Task: estimate the r²SCAN with semicore states result for a Zn atom (bonded to 5 O at 1.98 to 2.25 Å) in glassy InGaZnO4 (quenched sample no. 8, free of defects) (remark: such values missed their lab check; a learned potential made the glass).
Answer: quadrupole coupling C_Q of ⁶⁷Zn -17.2 MHz

Q: What does rev-vdW-DF2 give for the elementary step SiCl3F* + * → SiCl3* + F* on C54-TiSi2(111) with Si termination (remark: DFT didn't follow the whole path)?
A: The F-Si distance in the transition state (breaking bond) is 1.71 Å, the magnitude of the transition state's imaginary frequency (rigid slab) is 42 cm-1, the net Bader charge on the adsorbate in the transition state is -0.46 e and the zero-point correction to the forward barrier is -0.03 eV.

Q: What does PBE0-D3(BJ) give for the gas-phase reaction TiEt3 → TiEt2 + Et?
A: The bond dissociation enthalpy at 298 K is 233.9 kJ/mol and the reaction entropy at 298 K and 1 bar is 159 J/(mol K).

Q: What does LAK on r²SCAN geometries give for an O atom (bonded to 4 Ga; to 3 Ga without the defect; 3.56 Å from the defect) at interstitial H (charge -1; as a hydroxyl; nearest metals Ga at 2.4 Å, Ga at 2.5 Å, Ga at 2.5 Å, Ga at 2.6 Å and Ga at 2.7 Å) in glassy Ga2O3 (remark: such values missed their lab check; a learned potential made the glass; metals trap two of the electrons, and in HSE06 such forms are almost never as stable as charge +1; includes a lasting rearrangement of the glass)?
A: The quadrupole coupling C_Q of ¹⁷O is 2.58 MHz.